formula & symmetry & case & method & remark & result \\
\hline
ordered In$_{0.5}$Ga$_{0.5}$P$_{0.25}$Sb$_{0.75}$ & P$\bar{4}$m2, no. 115 & - & GGA-PBEsol & without LO-TO splitting & top optical phonon 287 cm-1 \\
Ta2Ag9Ni & P4/mmm & - & r²SCAN & - & volume 17 Å³/atom \\
HfNiAgAl & F-43m & on the lattice of TiNiAgAl & GGA-PBEsol & - & density of states within about 0.2 eV of the Fermi level 0.378 states/eV per atom; mean Fermi velocity 3.073 10⁵ m/s; largest spin moment on one atom 0.000 μB \\
PbHg$_3$Te$_4$ & I$\bar{4}$2m, no. 121 & - & SCAN+rVV10 & - & computed band gap 0.3 eV \\